compound & space group & method & density of electronic states g(E) within roughly 0.4 eV on either side of the Fermi level [states/eV per atom] \\
\hline
LaCo2Ga5 & #71 & WC & 0.564 \\
Y4Rh3Pt & #123 & OFR2 & 0.491 \\